Calculated properties

KBa4Sb3O [I4/mcm], -2.25% biaxial strain in the (010) plane, other dimensions held
functional: r2SCAN meta-GGA
average nearest-neighbour interatomic distance: 2.841 Å
shortest K–X distance (X in the first shell): 3.518 Å
longest K–neighbour distance in the first coordination sphere: 3.550 Å

BaSnO2S [P4/mmm], at 10 GPa
functional: r2SCAN meta-GGA
total DOS at the Fermi energy: 0.022 states/eV per atom